First-principles data

* (11-20)-oriented HfZrSbAs surface in #187, film 9.7 angstroms in thickness: GGA-PBEsol electron work function 4.0 eV
* (10-10)-oriented Sc₃AgIn₂ surface in #164, film 4.3 angstroms in thickness: BEEF-vdW electron work function 3.7 eV